Calculated properties

Q: What does harmonic transition-state theory on optB88-vdW//rev-vdW-DF2 give for the formation of Ru(CO)3* and CO* from Ru(CO)4* on ruthenium (0001) precovered with NH at an areal density of 7.9 × 10¹⁴ cm⁻² (1.02 nm² cell) (remark: the same calculation in rev-vdW-DF2 missed its lab check on clean surfaces' barriers; a ligand is bound by another atom than usual; the layer rearranges into a higher form than its reference, and a lower one may exist; may be too fast, as any rise to the separated fragments isn't counted)?
A: The log10 of the forward rate constant in s⁻¹ at 200 °C is 13.0, the log10 of the forward rate constant in s⁻¹ at 300 °C is 13.1 and the log10 of the forward rate constant in s⁻¹ at 400 °C is 13.1.

Q: What does harmonic transition-state theory on RPBE//rev-vdW-DF2 give for hydrogen elimination from tmeda* yielding CH3N(CH3)CH2CHN(CH3)CH3* + H* on the (110) facet of Co/Si-terminated CoSi2 (tmeda: tetramethylethylenediamine) (remark: the reactant is unbound in this method, so this means little)?
A: The log10 of the forward rate constant in s⁻¹ at 200 °C is 6.1, the log10 of the forward rate constant in s⁻¹ at 300 °C is 7.5 and the log10 of the forward rate constant in s⁻¹ at 400 °C is 8.6.

Task: estimate the harmonic transition-state theory on RPBE//rev-vdW-DF2 result for the reaction Mo(C6H6)* → Mo* + C6H6* on Mo/Si-terminated tetragonal MoSi2(110).
Answer: log10 of the forward rate constant in s⁻¹ at 200 °C -8.0, log10 of the forward rate constant in s⁻¹ at 300 °C -4.2, log10 of the forward rate constant in s⁻¹ at 400 °C -1.5 and log10(k_rev/s⁻¹) at 300 °C, per site at unit coverages 10.6

Q: What does harmonic transition-state theory on RPBE//rev-vdW-DF2 give for the bond scission of adsorbed HCOO that gives CO2* and H* on iridium (100)?
A: The log10 of the forward rate constant in s⁻¹ at 200 °C is 2.3, the log10 of the forward rate constant in s⁻¹ at 300 °C is 4.0, the log10 of the forward rate constant in s⁻¹ at 400 °C is 5.2 and the log10(k_rev/s⁻¹) at 300 °C, per site at unit coverages is 6.0.

Task: estimate the harmonic transition-state theory on r²SCAN+rVV10//rev-vdW-DF2 result for RhF6* → RhF5* + F* on Rh(111) already carrying 9.9 × 10¹⁴ O adatoms/cm² (1.01 nm² cell) (remark: the same calculation in rev-vdW-DF2 missed its lab check on clean surfaces' barriers; the energy of spin polarization is rev-vdW-DF2's; the layer rearranges into a higher form than its reference, and a lower one may exist; the barrier may be too high, as the path starts above the reactants' lowest state; the search may have missed a lower arrangement of the layer; no saddle was found on the path; the slab's lower magnetic state isn't used; may be too fast, as any rise to the separated fragments isn't counted).
Answer: log10 of the forward rate constant in s⁻¹ at 200 °C 1.2, log10 of the forward rate constant in s⁻¹ at 300 °C 3.4 and log10 of the forward rate constant in s⁻¹ at 400 °C 5.0

Task: estimate the harmonic transition-state theory on rev-vdW-DF2 result for the reaction Al(Me-amd)(CH3)* → Al(Me-amd)* + CH3* on Al/Cu-terminated θ-CuAl2(101) (Me-amd: N,N'-dimethylacetamidinate) (remark: this method missed its lab check on barriers).
Answer: log10 of the forward rate constant in s⁻¹ at 200 °C 6.1, log10 of the forward rate constant in s⁻¹ at 300 °C 7.4, log10 of the forward rate constant in s⁻¹ at 400 °C 8.3 and log10(k_rev/s⁻¹) at 300 °C, per site at unit coverages 9.7

Q: What does harmonic transition-state theory on r²SCAN+rVV10//rev-vdW-DF2 give for the cleavage of adsorbed SiH2I2 to adsorbed SiH2I plus adsorbed I on Ni-terminated δ-Ni2Si(100) (b < a < c) precovered to 22.9 Ni per nm² (1.05 nm² cell) (remark: the same calculation in rev-vdW-DF2 missed its lab check on clean surfaces' barriers; may include the slab's own magnetism; it may split as it lands; the saddle is mainly another motion than the bond's breaking; further bonds break past the saddle)?
A: The log10 of the forward rate constant in s⁻¹ at 200 °C is 11.6, the log10 of the forward rate constant in s⁻¹ at 300 °C is 11.8 and the log10 of the forward rate constant in s⁻¹ at 400 °C is 11.9.

Task: estimate the harmonic transition-state theory on rev-vdW-DF2 result for the reaction Pt(CH2CHCH2)2* → Pt(CH2CHCH2)* + CH2CHCH2* on Pt(111) (remark: this method missed its lab check on barriers).
Answer: log10 of the forward rate constant in s⁻¹ at 200 °C 8.1, log10 of the forward rate constant in s⁻¹ at 300 °C 9.0, log10 of the forward rate constant in s⁻¹ at 400 °C 9.7, log10(k_rev/s⁻¹) at 300 °C, per site at unit coverages 6.6 and log10 of the reaction probability per incident gas molecule at 300 °C 0.0

Q: What does harmonic transition-state theory on RPBE//rev-vdW-DF2 give for the reaction AlCpCl2* → AlCl2* + (Cp)* on Al/Cu-terminated η2-CuAl(001) (axes b < c < a)?
A: The log10 of the forward rate constant in s⁻¹ at 200 °C is 4.3, the log10 of the forward rate constant in s⁻¹ at 300 °C is 5.8, the log10 of the forward rate constant in s⁻¹ at 400 °C is 6.9, the log10(k_rev/s⁻¹) at 300 °C, per site at unit coverages is 7.2 and the log10 of the reaction probability per incident gas molecule at 300 °C is -3.5.

Q: What does harmonic transition-state theory on RPBE//rev-vdW-DF2 give for the elementary step Mo((CH3)3CN)2(NH2)* → Mo((CH3)3CN)2* + NH2* on the Mo/N-terminated β-Mo2N(001) surface (remark: the program warned about an electronic state)?
A: The log10 of the forward rate constant in s⁻¹ at 200 °C is 9.2, the log10 of the forward rate constant in s⁻¹ at 300 °C is 10.0, the log10 of the forward rate constant in s⁻¹ at 400 °C is 10.6 and the log10(k_rev/s⁻¹) at 300 °C, per site at unit coverages is 7.1.

Task: estimate the harmonic transition-state theory on RPBE//rev-vdW-DF2 result for the reaction ZrCp2Cl2* + AlCl3* → ZrCp2Cl* + AlCl4* on Al-terminated D023-ZrAl3(110) (remark: a lower minimum lies just before the saddle; only an estimate, as no saddle converged; further bonds break past the saddle).
Answer: log10 of the forward rate constant in s⁻¹ at 200 °C, per site at unit coverages 4.4, log10 of the forward rate constant in s⁻¹ at 300 °C, per site at unit coverages 5.8 and log10 of the forward rate constant in s⁻¹ at 400 °C, per site at unit coverages 6.8

Task: estimate the harmonic transition-state theory on optB88-vdW//rev-vdW-DF2 result for the reaction Ni(PF3)* → Ni* + PF3* on Ni/Si-terminated NiSi(010) (axes b < a < c) (remark: the same calculation in rev-vdW-DF2 missed its lab check on barriers; the surface itself rearranges; no saddle, as the path falls straight to the products).
Answer: log10 of the forward rate constant in s⁻¹ at 200 °C 7.4, log10 of the forward rate constant in s⁻¹ at 300 °C 8.2, log10 of the forward rate constant in s⁻¹ at 400 °C 8.8 and log10(k_rev/s⁻¹) at 300 °C, per site at unit coverages 12.1